Simulation summary

| Compound | Case | Functional | Remark | Result |
|---|---|---|---|---|
| layered hexagonal (held flat) GaN with Ca on 8.33% of the cation sites and Zr on 8.33% of the cation sites | clamped to the wurtzite phase's (0001) plane at -2% biaxial strain, one quasi-random Ga40Ca4Zr4N48 cell | PBEsol | not checked against measurements | energy relative to the wurtzite film 501.3 meV per formula unit |
| chd* → cyclo[CH2CHCHCHCHCH]* + H* on Rh(111) with 6.0 Cl nm⁻² preadsorbed | 1.01 nm² cell, chd: 1,3-cyclohexadiene | harmonic transition-state theory on rev-vdW-DF2 | this method missed its lab check on clean surfaces' barriers; the layer rearranges into a higher form than its reference, and a lower one may exist; any barrier to entering the layer is left out; may be too fast, as any rise to the separated fragments isn't counted | log10 of the reaction probability per collision from the gas (300 °C, if the layer doesn't block it) 0.0 |
| HF + SnF3(OSi(OH)3) → Si(OH)4 + SnF4 (in water) | undissociated species, c = 1 mol/L, pure H2O as implicit solvent only | LC-ωPBE-D3(BJ)/SMD//B3LYP-D4 | checked against only a few measurements; the continuum hydrates HF too weakly | Gibbs energy of reaction at 25 °C -12.3 kJ/mol |
| indium zinc oxide (amorphous, 2 In per 1 Zn) | In atom (bonded to 5 O at 2.07 to 2.26 Å), pristine, quenched model 4 | r2SCAN | such values missed their lab check, which had only other elements; a learned potential made the glass; the sign means little, as η is near 1 | quadrupole coupling C_Q of ¹¹⁵In 234 MHz; field-gradient asymmetry η 0.94 |
| (0001)-oriented beta-Si3N4 with surface concentrations of 6.0 NH2/nm2 and 6.0 NH/nm2 | reaction N-H* + InCl3 → N-InCl2* + HCl (first ligand exchange), simulation cell of area 1.50 nm² | r2SCAN+rVV10 | - | highest occupied level of the slab (before the step, relative to vacuum) -4.24 eV; lowest unoccupied level of the slab (before the step, relative to vacuum) -0.54 eV; highest occupied level of the slab (after the step, with any gaseous product gone, relative to vacuum) -5.58 eV; lowest unoccupied level of the slab (after the step, with any gaseous product gone, relative to vacuum) -2.02 eV |
| HCHO(a) → CH2(a) + O(a) on RuAl(110)-Al/Ru | - | r2SCAN+rVV10//rev-vdW-DF2 | not checked against measurements; the slab's lower magnetic state isn't used | reaction energy (each species adsorbed separately) -0.87 eV |
| hexagonal La2O3(0001) hydroxylated to 10.0 OH groups per nm² | gain peak (mostly the O-H stretch of weakly hydrogen-bonded OH bonded to three La; the 2nd highest in wavenumber of 3 such) in the infrared difference spectrum (after less before, reacting groups only, field normal to the surface, 20 cm-1 line width) of the step O-H* + HfCl4 → O-HfCl3* + HCl, simulation cell of 1.2 nm² | r2SCAN+rVV10 | not checked against measurements; one of several forms of this termination; the product may have lower forms | infrared intensity gained (per cell, as that of one line of the same height) 34 km/mol |
| GaN (gallium mononitride) | Sc on the Ga site complexed with F on the N site, charge +2, atom: F with 1 Sc at 2.09 Å and 3 Ga at 2.19 to 2.31 Å, part of the defect | r2SCAN ΔSCF | such values missed their lab check, which had only other elements | core-level F 1s binding-energy shift (relative to F on N's site at charge +2) 0.49 eV; initial-state part of the F 1s shift (relative to F on N's site at charge +2) 0.27 eV; final-state (screening) part of the F 1s shift (relative to F on N's site at charge +2) 0.22 eV |